Calculated properties

With DFT-PBEsol, we obtain for the band of the bend of SiH bonded to three Si (mixed with the symmetric Si-C stretch of CH3 bonded to Si; 3 modes per cell) at the reacting site after the step Si-H* + SiMe3Cl → Si-SiMe3* + HCl on H/Si(100)-(2×1) at 1 ML coverage (one H on each dimerized Si) (1.2 nm² cell) (remark: the product may have lower forms) a harmonic vibrational frequency (intensity-weighted average) of 583 cm⁻¹.